Simulation summary

With rev-vdW-DF2//r2SCAN+rVV10, we obtain for the reaction GaH2* + F* + H2(g) → GaH3* + HF(g) at a top Ga atom (originally bonded to 5 F) on fivefold site of GaF3(01-12) (2.01 nm^2 surface supercell) (remark: not checked against measurements; a state may be metastable) a reaction energy of the ligand's uptake of 1.13 eV. With PBEsol ΔSCF on r2SCAN geometries, we obtain for a Ti atom (bonded to 1 H at 2.03 Å, 2 C at 2.10 to 2.11 Å and 2 Al at 2.80 to 2.96 Å; bonded to the added H; 4.1 Å into the electrode from the electrode's other outer plane) at interstitial H (4.1 Å into the electrode from the electrode's outer plane) in a stack of monoclinic HfO2(001) slab confined between the (001) faces of two Ti3AlC electrodes (remark: atoms' shifts narrowly missed their lab check; one small model of the interface; the stack's own moments are left out) a core-level Ti 2p binding-energy shift (relative to the same atom without the defect) of -0.02 eV, an initial-state part of the Ti 2p shift (relative to the same atom without the defect) of -0.01 eV and a final-state (screening) part of the Ti 2p shift (relative to the same atom without the defect) of -0.01 eV. With r2SCAN+rVV10, we obtain for a shorted capacitor of tetragonal (P4mm) PbZr0.5Ti0.5O3 (001) between Pd(001) electrodes (16 cation planes thick, ending in (Zr,Ti)O2 below and PbO above, ordered alloy, fcc Pd strained to fit the film, single domain, polarized away from the top interface, planes counted from the interface that the polarization points away from) (remark: not checked against measurements; an interface reacted) an out-of-plane polar cation-anion offset in cation plane 1 of 0.80 Å, an out-of-plane polar cation-anion offset in cation plane 2 of 0.34 Å, an out-of-plane polar cation-anion offset in cation plane 3 of 0.41 Å, an out-of-plane polar cation-anion offset in cation plane 4 of 0.31 Å, an out-of-plane polar cation-anion offset in cation plane 5 of 0.42 Å and an out-of-plane polar cation-anion offset in cation plane 6 of 0.31 Å. With r2SCAN+rVV10, we obtain for one Ar atom in amorphous Si44O66 cell representing SiOₓ at x = 1.5 (at one cell's bottleneck, in a ring of 7 Si and 5 O atoms, centred 2.28 Å from the nearest atom of the undisturbed glass, closest contact Ar to O 2.66 Å) (remark: the glass is a bond-switching model; the top is approximate, as no saddle converged) a length of the hop over the barrier of 6.6 Å, a largest net move of an atom of the glass in the hop over the barrier of 0.3 Å, a barrier of that single hop from its shallower side (at coarser settings) of 1.08 eV and a barrier of that single hop from its deeper side (at coarser settings) of 1.37 eV.